First-principles data

Formula	Case	Theory	Remark	Conduction band minimum below the vacuum level [eV]
ordered InSe0.5S0.5	2D sheet	PBE	doubtful	4.72
HfW2S3Se3	2D sheet	HSE06@PBE	-	5.07
GeBi2Te4	2D sheet, uniaxial strain of -1.6% in the sheet plane, transverse to the shortest primitive vector	HSE06@PBE	-	3.99
BiSb3Te6	2D sheet	HSE06@PBE	-	4.21
PbBr2	2D sheet, biaxial strain ε∥ = +2.4%	MS2	-	4.22
WMoTe4	sheet, -1.2% biaxial strain in its plane	PBE	-	3.66
HfSTe	2D sheet, biaxial strain ε∥ = -1.2%	r2SCAN	-	4.62
SnSeS	sheet, +0.75% biaxial strain in its plane	HSE06@PBE	-	5.01
LiO4I	2D sheet	PBEsol	-	5.96
ordered Hg0.5Zn0.5Br2	2D sheet	LDA	-	4.78
Ge3SSe5	2D sheet, at the lattice parameters of Pt3SSe5	PBE	doubtful	5.77
ordered MoS0.5Se1.5	2D sheet	PBE	doubtful	3.82
ordered WS1.5Se0.5	2D sheet, biaxial strain ε∥ = +1%	PBE0@PBE	doubtful	3.59
SnO	2D sheet	PBE+D3(BJ)	-	2.40
WMo3S8	sheet, +3% uniaxial strain along a shortest lattice vector	r2SCAN	-	4.50
WMoS4	sheet, +6% uniaxial strain in its plane, at right angles to a shortest lattice vector	HSE06@PBE	-	4.02
CdGeI6	sheet	PBE+rVV10L	-	5.61
MoSe2	2D sheet	HSE06	-	3.58
ordered Sn0.5Ge0.5Se1.25S0.75	2D sheet, biaxial strain ε∥ = -1.2%	HSE06@PBE	doubtful: the step to a band edge, which was taken from another method's bands, may not hold here	5.39
MgNiCl4	2D sheet	HSE06	-	3.94
Sb2SeTe2	2D sheet, biaxial strain ε∥ = +1.5%	PBE+D3(BJ)	doubtful	4.28
AlCl3	sheet, -1% biaxial strain in its plane	PBEsol	-	2.25
PbZrBr6	2D sheet, biaxial strain ε∥ = -3%	LDA	-	4.35
Sb2S3	2D sheet	MS2	-	5.04